compound; space group; method; mass per unit volume [g/cm³]; mean distance to the closest neighbouring atom [Å]; lattice parameter along the a axis [Å]; length of lattice vector c [Å]; ⟨d⟩ from the Hf site to its 5 NNs [Å]
HfWO5; I4mm, no. 107; DFT (LDA); 5.557; 1.859; 5.247; 9.604; 1.987